Calculated properties

| crystal | symmetry | theory | remark | highest optical phonon frequency at Γ [cm^-1] |
|---|---|---|---|---|
| AlIn3AsSb3 | Pmm2 | hybrid DFT (HSE06) | without LO-TO splitting | 318 |
| MgPtCuIn | F-43m | DFT-PBEsol | without LO-TO splitting | 258 |